Calculated properties

When tetragonal ScMg$_{2}$Sn (I4/mmm) is calculated with r2SCAN+rVV10, the shear modulus is 29 GPa and the Young's modulus is 75 GPa.
When monazite-type LaAsO$_{4}$ is calculated with r²SCAN, the formation energy is -2.61 eV per atom. Experimentally, it has a formation enthalpy of -2.6894 eV/atom (298 K).
When tetragonal AgCu$_{2}$PS$_{4}$ (I$\bar{4}$) is calculated with r²SCAN, the formation energy is -0.30 eV per atom.
We ran r²SCAN on monoclinic K2NdAs5O15 (Cc) and found that its electronic permittivity by r2SCAN is 2.82.
When the (102) surface of ThCr2Si2C (P4/mmm) is calculated with GGA-PBEsol, the work function is 4.00 eV.
We ran HSE06 with spin-orbit coupling where it matters, averaged at 300 K, over all directions on rhombohedral BiInSe$_{3}$ (R3m) and found that its mean hole mass in HSE06 is 0.38 mₑ.
We ran r²SCAN on RbAlSi3O8 (P-1) and found that its bulk modulus is 65 GPa.
We ran GGA-PBEsol on D023 MnPd$_{3}$ (I4/mmm) and found that its largest spin polarisation along any direction of a current that phonons alone scatter is 0.00 %, its size of the mean spin polarisation of a current that phonons alone scatter is 0.00 % and its phonon-limited resistivity at 300 K along the best direction is 12.48 μΩ cm.